Computed values

tetragonal In3 Sb1 Te2 (I4/mmm) | r2SCAN+rVV10 | R(450 nm) 59 % | R(550 nm) 57 % | R(633 nm) 51 % | R(650 nm) 49 %